DFT results

Task: estimate the HSE06 + spin-orbit coupling result for orthorhombic CoHfAs (Pnma).
Answer: intrinsic σ/τ along the a axis at 300 K 11 ×10¹⁸ per Ω m s, intrinsic σ/τ along the a axis at 600 K 11 ×10¹⁸ per Ω m s, intrinsic σ/τ along the a axis at 900 K 13 ×10¹⁸ per Ω m s, undoped electrical conductivity over relaxation time along the b axis at 300 K 20 ×10¹⁸ per Ω m s, undoped electrical conductivity over relaxation time along the b axis at 600 K 28 ×10¹⁸ per Ω m s and undoped electrical conductivity over relaxation time along the b axis at 900 K 39 ×10¹⁸ per Ω m s

Q: What does r2SCAN meta-GGA give for cubic V2SiO7 (Pa-3)?
A: The volume per atom is 13.5 Å^3/atom.

Q: What does r2SCAN meta-GGA give for monoclinic Rh2FeSe4 (C2/m)?
A: The first moment of the normalized iron partial phonon density of states is 129 cm-1, the first moment of the normalized rhodium partial phonon density of states is 171 cm-1 and the first moment of the normalized selenium partial phonon density of states is 164 cm-1.

Q: What does r2SCAN meta-GGA give for tetragonal Mo3Nb2Ta (P4/mmm)?
A: The electrical resistivity at 300 K is 5.0 μΩ·cm.

Q: What does r2SCAN + spin-orbit coupling give for hole carriers in triclinic SnAg2BaSeS3 (P1) (remark: The undoped crystal's own electrons and holes change the coefficient by 10 μV/K or more up to 10¹⁸ per cm³ at 900 K, and the second set's often at heavier doping and lower temperature too. Those values hang on the gap, and on giving electrons and holes the same relaxation time. r2SCAN usually makes a gap too narrow. HSE06 gives these bands a gap of 1.21 eV)?
A: The thermopower at 900 K for a doping level of 1e+18 cm⁻³ is 332 μV K⁻¹, the thermopower at 900 K for a doping level of 1e+19 cm⁻³ is 344 μV K⁻¹ and the thermopower at 900 K for a doping level of 1e+20 cm⁻³ is 166 μV K⁻¹.

Task: estimate the r2SCAN meta-GGA result for Sr3CuIrO6 (C2/c) (at 300 K).
Answer: median mean free path of heat-carrying phonons 30 nm, thermal-conductivity-weighted median phonon group velocity 2.7 km s⁻¹ and median lifetime of the phonons responsible for heat conduction 10 ps

Task: estimate the r2SCAN meta-GGA result for monoclinic HfRhCa2O6 (P21/c) (absolute temperature 600 K).
Answer: median mean free path of heat-carrying phonons 21 nm, thermal-conductivity-weighted median phonon group velocity 3.3 km s⁻¹ and median lifetime of the phonons responsible for heat conduction 5.4 ps

Q: What does HSE06 + spin-orbit coupling give for conduction electrons in orthorhombic BiY3O7 (Cmcm)?
A: The thermopower at 600 K for a doping level of 1e+18 cm⁻³ is -532 μV K⁻¹, the thermopower at 600 K for a doping level of 1e+19 cm⁻³ is -336 μV K⁻¹, the thermopower at 600 K for a doping level of 1e+20 cm⁻³ is -156 μV K⁻¹ and the thermopower at 600 K for a doping level of 1e+21 cm⁻³ is -43 μV K⁻¹.

Task: estimate the r2SCAN+U result for ilmenite TiNiO3 (R-3).
Answer: c_V(298 K) 0.605 J/(g K)

Q: What does r2SCAN+rVV10 give for orthorhombic Y2BaSe4 (Pnma)?
A: The rms vibrational amplitude of barium along a single axis at T = 0 K is 0.039 Å, the rms vibrational amplitude of yttrium along a single axis at T = 0 K is 0.041 Å and the rms vibrational amplitude of selenium along a single axis at T = 0 K is 0.043 Å.

Q: What does r2SCAN meta-GGA give for orthorhombic NaKGeF6 (Pnma) (remark: has imaginary modes; without LO-TO splitting)?
A: The ω_max(Γ) is 660 cm-1.

Task: estimate the HSE06 + spin-orbit coupling result for hole carriers in orthorhombic Zn7P10 (Fdd2).
Answer: thermopower at 300 K for a doping level of 1e+18 cm⁻³ 558 μV K⁻¹, thermopower at 300 K for a doping level of 1e+19 cm⁻³ 362 μV K⁻¹, thermopower at 300 K for a doping level of 1e+20 cm⁻³ 184 μV K⁻¹ and thermopower at 300 K for a doping level of 1e+21 cm⁻³ 66 μV K⁻¹